Q: What does r²SCAN give for an O atom (bonded to 2 In, 1 Ga and 1 Zn; to 3 In and 1 Zn without the defect; 3.62 Å from the defect) at interstitial H (charge +1; as a hydroxyl; nearest metals Ga at 2.4 Å, In at 2.6 Å, Zn at 2.9 Å, In at 3.1 Å and In at 3.2 Å) in amorphous InGaZnO_x (In/Ga/Zn molar ratio 5/1/6) (remark: not checked against measurements; a learned potential made the glass; without the cell's charged background, about 0.2 eV higher per unit of positive charge; with the core hole its sign may differ)?
A: The initial-state O 1s core-level shift (CLS) from the mean O binding energy in the defect-free film is 0.10 eV and the initial-state O 1s core-level shift (CLS) from the same atom's binding energy in the pristine structure is 0.08 eV.

Task: estimate the r²SCAN result for an O atom (neighbours Ga at 1.83 Å (which has 4 O), Ga at 1.84 Å (4 O), Zn at 1.94 Å (4 O); 2.25 Å from the defect) at an O vacancy (charge 0; the missing O was bonded to 2 Ga and 1 Zn; nearest metals Ga at 1.4 Å, Ga at 1.7 Å, Zn at 2.3 Å, Ga at 3.1 Å and Ga at 3.1 Å) in amorphous Ga-Zn oxide (Ga:Zn = 2:1) (remark: not checked against measurements; a learned potential made the glass; with the core hole its sign may differ).
Answer: initial-state O 1s core-level shift (CLS) from the mean O binding energy in the defect-free film 0.31 eV and initial-state O 1s core-level shift (CLS) from the same atom's binding energy in the pristine structure 0.45 eV